r²SCAN gives the iron cobalt zinc carbide Fe$_{2}$CoZnC in C2/m a density of states at the Fermi level of 0.37 per eV per atom.
r²SCAN gives MnRhIr2 in I4/mmm an electronic density of states N(E$_{F}$) with SO coupling of 0.94 per eV per atom and an E$_{coh}$ with spin-orbit coupling of 5.55 eV atom⁻¹.
r²SCAN+rVV10 predicts that the strontium tin selenide SrSn$_{3}$Se$_{4}$ in Cmmm has an ε$_{1}$ at 633 nm of 16 and an imaginary part of the dielectric function at 633 nm of 15.
r²SCAN+rVV10 gives Ba8P5At in I-4 a V$_{zz}$ at the At nucleus of 8.01 ×10²¹ V/m² and a quadrupole asymmetry parameter for astatine of 0.00.